Simulation summary

formula	case	theory	remark	result
bare Ru(0001)	reaction RuCp2 → C10H9Ru* + H* (by C-H scission; RuCp2 = bis(cyclopentadienyl)ruthenium) at a full inhibitor layer of ethanol (bound by EtOH → C2H5O* + ½ H2; 5.7 per nm²), 1.57 nm² cell, gas at 10 Pa	transition-state theory on r2SCAN+rVV10	not checked against measurements; an unconfirmed saddle; the inhibitors move aside, over an unknown barrier; with estimated vibrations	Arrhenius activation energy of the reaction from the adsorbed state (250 °C) 0.81 eV; log10 of the prefactor of the reaction from the adsorbed state in s⁻¹ (250 °C) 12.1; log10 of the rate constant of the reaction from the adsorbed state in s⁻¹ (250 °C) 4.3
bare TiN(100)	reaction [C3H3N2]* + Ru(tmm)(CO)3 → [C3H3N2]Ru(tmm)(CO)2* + CO (Ru(tmm)(CO)3 = tricarbonyl(trimethylenemethane)ruthenium) at a full inhibitor layer of imidazole (bound by imidazole → C3H3N2* + ½ H2; 3.9 per nm²), less one molecule per cell,, 1.78 nm² cell, gas at 10 Pa	transition-state theory on rev-vdW-DF2//r2SCAN+rVV10	not checked against measurements; an unconfirmed saddle; with estimated vibrations	Arrhenius activation energy of the reaction from the adsorbed state (250 °C) 1.31 eV; log10 of the rate constant of the reaction from the adsorbed state in s⁻¹ (250 °C) 0.4; log10 of the reverse rate constant in s⁻¹ (250 °C) 8.4; log10 of the reaction probability per collision (250 °C) -8.8